First-principles data

* NiSb(0001) grown on Y₃GaO₆(110): r2SCAN+rVV10 minimum interfacial distance 1.90 Å, interface dipole potential step ΔV 1.82 eV
* Ag(110) grown on AlPO₄(101̄0), lattice match 2: r2SCAN+rVV10 minimum interfacial distance 2.33 Å